Calculated properties

Crystal	Symmetry	System	Functional	Result
Au$_2$CoFe	P4/nmm, #129	-	DFT-r2SCAN	formation energy -0.09 eV per atom
YAuRu2O6	Cm	-	DFT-r2SCAN	maximum on-site magnetic moment 1.36 μ_B; magnetic polarization J 0.08 T; unsigned degree of spin polarisation at E$_F$ 37 %; E(lowest non-FM order) − E(FM) -10 meV per magnetic atom
Al$_2$GaFe$_3$	C2/m, #12	-	DFT-r2SCAN	average volume per atom 12.8 A^3/atom
Al$_3$C	R-3m, #166	spin-restricted	DFT-r2SCAN	average volume per atom 15.5 A^3/atom